DFT results

compound; symmetry; method; result
rhombohedral InPSnS; R3m; PET-OMat-S (machine-learned potential); "polycrystalline shear modulus in the Voigt-Reuss-Hill approximation 13.02 GPa; isotropic Young's modulus in the Voigt–Reuss–Hill (VRH) scheme 34.39 GPa; c11 74.93 GPa; c12 55.59 GPa; c13 11.13 GPa; c33 32.45 GPa"
ScHfRuNi; F-43m; MACE-MPA-0 (machine-learned potential); "polycrystalline shear modulus in the Voigt-Reuss-Hill approximation 57.34 GPa; isotropic Young's modulus in the Voigt–Reuss–Hill (VRH) scheme 152.8 GPa; c11 225.9 GPa; c12 115.4 GPa; c44 58.76 GPa; Poisson's ratio (Hill) 0.333"